Simulation summary

compound  case  functional  remark  film-center-to-bulk ratio of out-of-plane polarization [%]
thin-film AlN(0001) capacitor (wurtzite phase, SrO-terminated SrRuO$_3$(001) electrodes, short-circuited)  cubic-phase perovskite SrRuO$_3$ strained onto a film of 8 cation planes, atomically abrupt contacts, single-domain state  r2SCAN+rVV10  not checked against measurements; an electrode reconstructed; carriers spilled into the film in r2SCAN+rVV10, so barriers and fields reflect a pinned band edge, not the interface  86
short-circuited WN/wz-Ga$_{0.67}$Sc$_{0.33}$N/WN heterostructure (N-terminated electrodes, all layers (0001)-oriented)  8 cation layers thick, ordered alloy with zigzag minority-cation chains, NiAs-type WN strained to match the film, abrupt interfaces, single domain  r2SCAN+rVV10  not checked against measurements; an electrode reconstructed  98